Within ωB97X-D3(BJ), gaseous SnCl3(NCO)⁻ (doublet, anion of: trichloro(isocyanato)tin) is found to have a maximum bond angle θ(Cl-Sn-N) of 99 °. Within RPBE, O at the Σ3 (112)[1-10] symmetric tilt grain boundary in fcc Rh (one solute atom per 0.71 nm²) (remark: the same calculation in r2SCAN missed its lab check) is found to have a segregation energy at the most stable site, relative to an interstitial site in bulk Rh (negative = favorable segregation) of -0.90 eV.